Calculated properties

Q: What does r2SCAN molecular dynamics give for the recoil ejection of HfF from the surface of monoclinic HfO2(-111), initially bare, with O replaced by 2 F at 3.1 per nm² (kick along the outward normal to the group HfF as a whole with ligands that it shared with its neighbours, which has 4 Hf-O, 2 Hf-F and 1 F-Hf bonds to the surface and whose Hf lies 1.78 Å below the highest atom, 1.31 nm² cell at 0 K, one trajectory after a recoil of 16.55 eV, the departing fragment being the kicked atoms with any ligands that hung on them, less any that have broken away) (remark: may be off, as the trajectory didn't conserve energy well)?
A: The rise of the departing fragment (at 150.43 fs) is 3.51 Å, the rise of the departing fragment (at 206.83 fs) is 4.01 Å and the rise of the departing fragment (at 281.67 fs) is 4.52 Å.